{"formula": "FeNi3As8", "sg": "P2/m", "case": "(120) surface", "xc": "r2SCAN", "E_surf [J m⁻²]": 0.8}